formula; case; method; remark; result
Langmuir–Hinshelwood reaction between HfF2* and H* giving HfF* and HF* on Si-terminated HfSi(210) (axis convention b < c < a); -; rev-vdW-DF2; this method missed its lab check; activation barrier from the separately adsorbed reactants 2.60 eV
the reaction SiF2N(CH3)2* → N(CH3)2* + SiF2* on Ni/Si-terminated NiSi(010) (axes b < a < c); -; harmonic transition-state theory on optB88-vdW//rev-vdW-DF2; the same calculation in rev-vdW-DF2 missed its lab check on barriers; "log10 of the forward rate constant in s⁻¹ (200 °C) 6.2; log10 of the forward rate constant in s⁻¹ (300 °C) 7.4; log10 of the forward rate constant in s⁻¹ (400 °C) 8.2; log10 of the backward rate constant in s⁻¹ (300 °C, per site at unit coverages) 7.7"
amorphous In-Ga-Zn oxide (In:Ga:Zn = 10:1:1); "O atom (bonded to 3 In and 1 Ga; to 2 In and 1 Ga without the defect; 2.65 Å from the defect) at interstitial H (charge -1; as H on metal; nearest metals In at 1.9 Å, In at 2.2 Å, Ga at 2.9 Å, Zn at 2.9 Å and In at 3.1 Å)"; DFT (r2SCAN); "such values missed their lab check; a learned potential made the glass; usually not the lowest form at this charge"; "quadrupole coupling C_Q of ¹⁷O 2.57 MHz; field-gradient asymmetry η 0.36"
reaction of the OH⁻ anion with Ti(OH)F2–OTi(OH)3 (model compound for TiO2) that cleaves the Ti–O linkage in water; hydrolysis in 1 M etchant with 3 extra explicit solvent waters; ωB97M-V/SMD//B3LYP-D4; "this method missed its lab check; includes the metal's uptake of water; the metal may hold too few waters; forms with a further bridge, which can be much lower, were left out"; "electronic energy of the reactant complex relative to the separated reactants -163.8 kJ/mol; electronic energy of the transition state relative to the separated reactants (Ti-O breaks) -130.3 kJ/mol; electronic energy of the product complex relative to the separated reactants -133.1 kJ/mol"